Task: estimate the r²SCAN molecular dynamics result for one impact of a neutral 25 eV Ar atom on mixed H/Cl-terminated Si(111) obtained by exchanging 5.2 H per nm² for Cl on the fully H-capped top Si atoms (incident along the normal, aimed at a point 0.1 Å from the highest Si atom, on a line that passes 0.10 Å from H 1.5 Å above the top and 0.10 Å from Si at the top, slab at 0 K) (remark: one trajectory, not a mean).
Answer: kinetic energy of the atoms that stay (at the run's end, after 374 fs) 1.79 eV, gain in potential energy (at the run's end, after 374 fs) 11.07 eV and energy carried off by the damping that stands for the surrounding solid (at the run's end, after 374 fs) 5.25 eV